First-principles data

Calculations on trigonal Ti₃NbSn₂ [P-3m1] with r²SCAN yield a shear elastic modulus of 57.1 GPa, a Young's modulus of 149 GPa, a Poisson's ratio ν of 0.31, a crystal density of 7.21 g/cm3, a bulk modulus (K) of 127 GPa and a universal elastic anisotropy index of 0.33. Calculations on Sc3ZrSn2 [P-4m2] with r²SCAN yield a density of states at the Fermi energy including spin-orbit interaction of 0.26 per eV per atom. With r²SCAN, we obtain for orthorhombic Zr₂Rh [Pnma] a minimum Zr–Rh interatomic distance of 2.62 Å. With r²SCAN, we obtain for Zr4Ni3Ir [Pmm2] an imaginary dielectric function ε2 (interband only) at 3 eV of 17 and an imaginary dielectric function ε2 (interband only) at 5 eV of 11. With r2SCAN+rVV10 shifted to the HSE06 gap, we obtain for monoclinic C₇H₇CaNO₆ [C2/c] a zero-frequency electronic refractive index of 1.68, an electronic dielectric constant of 2.81, an optical constant n at 589 nm of 1.71, a Δn(λ → ∞) of 0.310, a birefringence at 589 nm of 0.339 and an Abbe number Vd of 29. Calculations on rhombohedral Na₄PaHf₃S₈ [R-3m] with r²SCAN yield a volume per atom of 20.2 Å³/atom. With r2SCAN+U, we obtain for triclinic Cu₂Co(AsO₄)₂ [P-1] an E_form of -1.23 eV/atom. Calculations on orthorhombic HfRh₂ [Cmmm] with r²SCAN yield a Bader partial charge averaged over Hf sites of 1.69 e and a Bader partial charge averaged over Rh sites of -0.85 e. Calculations on hexagonal TaVSi [P-62m] with r2SCAN + SOC yield an orbital moment per Ta atom (M ∥ c) of -0.009 Bohr magnetons, an orbital moment per V atom (M ∥ c) of -0.017 Bohr magnetons, a mL(Ta) with spins along the a direction of -0.014 Bohr magnetons and a mL(V) with spins along the a direction of -0.026 Bohr magnetons. Calculations on cubic MgAuIn [F-43m] with r²SCAN yield an Au 5d contribution to N(EF) in states per eV per Au atom of 0.067, an In 5s contribution to N(EF) in states per eV per In atom of 0.077 and an In 5p contribution to N(EF) in states per eV per In atom of 0.72. Calculations on La6AsSe2S3 [C2/m] with r2SCAN+rVV10 yield a minimum La–S interatomic distance of 2.92 Å, a minimum La–As interatomic distance of 3.01 Å and a minimum La–Se interatomic distance of 3.05 Å. Calculations on the 99Ru Mössbauer spectrum of WRu2Ir [Cmcm] with r²SCAN yield a Ru Mössbauer isomer shift with respect to ruthenium metal of -0.02 mm/s, a signed quadrupole coupling constant (QCC) of Ru of -0.32 mm/s, a zz component of the Ru electric-field-gradient tensor in its principal axis system of -4.11 ×10²¹ V/m² and a quadrupole asymmetry parameter for ruthenium of 0.03.